compound & space group & method & result \\
\hline
KCaCrO4 & No. 11 & r2SCAN+U & electron mass (along b) 3.0 m_e; electron mass (at 2° from a) 3.7 m_e; electron mass (at 2° from the normal to the ab plane) 19 m_e \\
RbAgPtCl6 & No. 149 & r2SCAN+rVV10 & electron mass (in the ab plane) 7.0 m_e; electron mass (along c) 4.7 m_e \\
Bi3(TeO6)(BO3) & No. 173 & DFT (r2SCAN) & electron mass (in the ab plane) 0.58 m_e; electron mass (along c) 0.72 m_e \\
WMoSe4 & P-6m2 & r2SCAN+rVV10 & electron mass (in the ab plane) 0.65 m_e; electron mass (along c) 0.95 m_e \\